Computed values

[DFT-LDA] Al5InN6 [P-3m1], +1.8% shear strain between [1-100] and [0001]: mean NN distance = 2.032 Å, d_min(N–first shell) = 1.998 Å, longest N bond length in the first coordination shell = 2.255 Å
[r2SCAN meta-GGA] PdGe2 [Cmce]: E_form = -0.2 eV atom⁻¹